Calculations on the reaction SiH3CH3(g) → SiH2CH3* + H* (dissociative adsorption) at facing atoms of two dimer rows (bare Si and bare Si) on clean Si(001) 2×1 (2.36 nm² supercell) with transition-state theory on r2SCAN+rVV10 (remark: this method missed its lab check on barriers; a lower path may exist; a state with two lone dangling bonds may have a lower, spin-polarized form) yield a log10 of the rate constant of crossing the barrier in s⁻¹ (from the adsorbed state, 1000 °C) of 11.9. Calculations on the reaction O-SiMe3* + GaMe3 → O-GaMe2* + SiMe4 (inhibitor's displacement; following O-H* + SiMe3(NMe2) → O-SiMe3* + HNMe2; the grafted Si is bonded to one O of the surface) on α-cristobalite SiO2(101) with 4.9 single silanols per nm² (1.63 nm² cell) with transition-state theory on r2SCAN+rVV10 (remark: not checked against measurements) yield a log10 of the rate constant of crossing the barrier in s⁻¹ (from the adsorbed state, 100 °C) of -22.6, a log10 of the rate constant of crossing the barrier in s⁻¹ (from the adsorbed state, 200 °C) of -15.3, a log10 of the rate constant of crossing the barrier in s⁻¹ (from the adsorbed state, 300 °C) of -10.6 and a log10 of the rate constant of crossing the barrier in s⁻¹ (from the adsorbed state, 400 °C) of -7.2. With transition-state theory on r2SCAN+rVV10, we obtain for the reaction CH(CH3)2* → H* + C3H6(g) (β-hydride elimination; the group's β H atom goes to a surface Ge atom that is two bonds from its site) at the two atoms of one dimer (Ge-CH(CH3)2 and Ge-H) on otherwise clean Si(001)-2×1, with its top layer of Ge (cell area 2.36 nm²) (remark: not checked against measurements; a spin crossing wasn't calculated; a state with two lone dangling bonds may have a lower, spin-polarized form; the products lie above the transition state) a log10 of the rate constant of crossing the barrier in s⁻¹ (400 °C) of 1.1, a log10 of the rate constant of crossing the barrier in s⁻¹ (600 °C) of 3.9, a log10 of the rate constant of crossing the barrier in s⁻¹ (800 °C) of 5.7 and a log10 of the rate constant of crossing the barrier in s⁻¹ (1000 °C) of 6.9.